DFT results

Crystal	Symmetry	System	Functional	Result
triclinic Cu2C3S3	P-1	vanadium at the Cu position (site 1 of 3), 1 in 8	PBEsol+DMFT	largest local d moment surviving at long times in the paramagnet 2.690 μ_B; maximum instantaneous local moment of a d shell 2.921 μ_B
Hg2SeTe	R3m	Cd substituting for Hg (next to 4 Te), 1 in 16	DFT (r2SCAN)	cell length a 4.514 Å; lattice parameter c 44.15 Å; average bond length at the dopant site (4 nearest neighbors) 2.810 Å; lattice volume change on a per-atom basis -0.026 %